{"compound": "Ga4AlAs5", "space_group": "Cm", "system": "(11-20) surface, 8.1 Å film", "method": "LDA", "EA [eV]": 4.28}